Calculated properties

compound; case; functional; remark; activation energy for permeation, from the gas phase to the top of the easiest path through the glass [eV]; activation energy for diffusion, from the most stable site to the top of the easiest path through the glass [eV]
amorphous SiO₂ (low density); one N2 molecule, diffusion bottleneck in a single cell, its center 2.89 Å from the closest atom of the guest-free glass, closest contact d(N–O) = 2.94 Å; PBE0-D3(BJ) on r²SCAN+rVV10 geometries; "not checked against measurements; the glass is a bond-switching model; the top is approximate, as no saddle converged"; -0.13; 0.13